First-principles data

| Formula | Symmetry | Functional | Remark | Result |
|---|---|---|---|---|
| CuNiV4O12 | C2, #5 | r2SCAN+U and HSE06 | signs depend on the cell's orientation | piezo coefficient d14 -1.2 pC/N; piezo coefficient d16 -0.2 pC/N; piezo coefficient d21 -0.8 pC/N; piezo coefficient d22 1.1 pC/N; piezo coefficient d23 0.4 pC/N; piezo coefficient d25 -0.6 pC/N |
| BaAg2SiSe2S2 | C2, #5 | r2SCAN+rVV10 and r2SCAN | signs depend on the cell's orientation | piezo coefficient d14 1.6 pC/N; piezo coefficient d16 -15.3 pC/N; piezo coefficient d21 -2.5 pC/N; piezo coefficient d22 -0.7 pC/N; piezo coefficient d23 -0.4 pC/N; piezo coefficient d25 -1.3 pC/N |
| AgSc5S8 | F-43m, #216 | r2SCAN meta-GGA | signs depend on the cell's orientation | piezo coefficient d14 -2.7 pC/N |
| Al5As3S3 | Pmm2, #25 | r2SCAN meta-GGA | signs depend on the cell's orientation | piezo coefficient d15 -3.1 pC/N; piezo coefficient d24 -7.3 pC/N; piezo coefficient d31 -0.3 pC/N; piezo coefficient d32 -0.4 pC/N; piezo coefficient d33 0.5 pC/N |
| ordered ZnTe0.5Se0.5 | Cm, #8 | r2SCAN+rVV10 and r2SCAN | signs depend on the cell's orientation | piezo coefficient d11 -0.1 pC/N; piezo coefficient d12 0.1 pC/N; piezo coefficient d13 0.2 pC/N; piezo coefficient d15 -0.1 pC/N; piezo coefficient d24 0.4 pC/N; piezo coefficient d26 0.3 pC/N |
| Ag2Al2TeSe3 | C2 | r2SCAN+rVV10 and r2SCAN | signs depend on the cell's orientation | piezo coefficient d14 2.1 pC/N; piezo coefficient d16 7.5 pC/N; piezo coefficient d21 6.7 pC/N; piezo coefficient d22 0.6 pC/N; piezo coefficient d23 -6.3 pC/N; piezo coefficient d25 -5.0 pC/N |
| NaCuPO4 | P212121, #19 | r2SCAN and HSE06 | signs depend on the cell's orientation | piezo coefficient d14 -3.8 pC/N; piezo coefficient d25 1.0 pC/N; piezo coefficient d36 -1.7 pC/N |
| Mn4P6ON12 | I-43m, #217 | r2SCAN and HSE06 | signs depend on the cell's orientation | piezo coefficient d14 1.8 pC/N |
| HgCd2SeS2 | Cmc21, #36 | r2SCAN+rVV10 and r2SCAN | signs depend on the cell's orientation | piezo coefficient d15 20.0 pC/N; piezo coefficient d24 19.0 pC/N; piezo coefficient d31 5.9 pC/N; piezo coefficient d32 4.2 pC/N; piezo coefficient d33 -9.6 pC/N |
| SiP2Se6 | R3, #146 | r2SCAN+rVV10 and r2SCAN | signs depend on the cell's orientation | piezo coefficient d11 0.1 pC/N; piezo coefficient d14 -4.6 pC/N; piezo coefficient d15 5.5 pC/N; piezo coefficient d22 -2.2 pC/N; piezo coefficient d31 -0.1 pC/N; piezo coefficient d33 0.5 pC/N |
| Bi6CoO8(SO4)2 | C2, #5 | r2SCAN+U and HSE06 | signs depend on the cell's orientation | piezo coefficient d34 18.1 pC/N; piezo coefficient d36 8.9 pC/N |
| BiInSe2 | R3m, #160 | r2SCAN+rVV10 and r2SCAN | signs depend on the cell's orientation | piezo coefficient d15 52.4 pC/N; piezo coefficient d22 -16.7 pC/N; piezo coefficient d31 -11.6 pC/N; piezo coefficient d33 86.8 pC/N |
| Ba5Mo2O10 | Cc, #9 | r2SCAN+U and PBEsol+U | signs depend on the cell's orientation | piezo coefficient d31 1.7 pC/N; piezo coefficient d32 1.3 pC/N; piezo coefficient d33 -0.9 pC/N; piezo coefficient d35 -1.0 pC/N |
| Mg4MnSe5 | Cm, #8 | r2SCAN+rVV10 and HSE06 | signs depend on the cell's orientation | piezo coefficient d31 1.9 pC/N; piezo coefficient d32 -3.9 pC/N; piezo coefficient d33 2.1 pC/N; piezo coefficient d35 -5.9 pC/N |
| BaCaTi2O6 | Amm2, #38 | r2SCAN meta-GGA | signs depend on the cell's orientation | piezo coefficient d15 -27.0 pC/N; piezo coefficient d24 -28.0 pC/N; piezo coefficient d31 18.6 pC/N; piezo coefficient d32 12.2 pC/N; piezo coefficient d33 -71.7 pC/N |
| MnSc2TiO6 | R3, #146 | r2SCAN+U and HSE06 | signs depend on the cell's orientation | piezo coefficient d11 -2.1 pC/N; piezo coefficient d14 3.8 pC/N; piezo coefficient d15 -8.7 pC/N; piezo coefficient d22 -1.8 pC/N; piezo coefficient d31 -0.7 pC/N; piezo coefficient d33 -4.2 pC/N |
| Ba2MgBi2 | Cmc21, #36 | r2SCAN+rVV10 and r2SCAN | signs depend on the cell's orientation | piezo coefficient d15 -2.0 pC/N; piezo coefficient d24 -18.6 pC/N; piezo coefficient d31 -3.3 pC/N; piezo coefficient d32 -17.6 pC/N; piezo coefficient d33 26.2 pC/N |
| Ti3Pt4Sb4 | I-42m | r2SCAN meta-GGA | signs depend on the cell's orientation | piezo coefficient d14 -5.1 pC/N; piezo coefficient d36 -4.4 pC/N |
| Al7BN8 | Cm, #8 | r2SCAN meta-GGA | signs depend on the cell's orientation | piezo coefficient d11 -4.2 pC/N; piezo coefficient d12 1.5 pC/N; piezo coefficient d13 1.8 pC/N; piezo coefficient d15 0.2 pC/N; piezo coefficient d24 2.8 pC/N; piezo coefficient d26 0.2 pC/N |
| Ca4BiSbO | I4mm, #107 | r2SCAN+rVV10 and r2SCAN | signs depend on the cell's orientation | piezo coefficient d15 -0.3 pC/N; piezo coefficient d31 -5.8 pC/N; piezo coefficient d33 26.9 pC/N |
| 1T-SnSeS | - | r2SCAN+rVV10 and r2SCAN | signs depend on the cell's orientation | piezo coefficient d15 -5.9 pC/N; piezo coefficient d22 1.7 pC/N; piezo coefficient d31 0.2 pC/N; piezo coefficient d33 -2.6 pC/N |
| Cu3Ga3SiSe8 | P-4, #81 | r2SCAN meta-GGA | signs depend on the cell's orientation | piezo coefficient d14 -0.2 pC/N; piezo coefficient d15 0.1 pC/N; piezo coefficient d31 0.5 pC/N; piezo coefficient d36 -1.1 pC/N |
| Ag2CuTaTe4 | P-42m, #111 | r2SCAN+rVV10 and r2SCAN | signs depend on the cell's orientation | piezo coefficient d14 6.7 pC/N; piezo coefficient d36 11.3 pC/N |
| BaGeO3 | P-62m, #189 | r2SCAN meta-GGA | signs depend on the cell's orientation | piezo coefficient d11 2.0 pC/N |